First-principles data

With r2SCAN+rVV10, we obtain for melt-quenched amorphous Ta0.77La0.12Al0.11Ox (remark: a learned potential made the glass) a mean Born effective charge (BEC) on aluminum atoms of 3.19 e, a mean Born effective charge (BEC) on lanthanum atoms of 4.46 e, a mean Born effective charge (BEC) on oxygen atoms of -2.37 e and a mean Born effective charge (BEC) on tantalum atoms of 5.85 e.